Calculated properties

- missing Si atom near the SiO2/4H-SiC(11-20) interface, 5.3 Å past interface 1 into 4H-SiC, position bonded to 4 carbon atoms: HSE06 (remark: one site in one model; this method missed its lab check) isotropic part of the C-13 hyperfine tensor on the atom with the most spin, charge state -3 123.7 MHz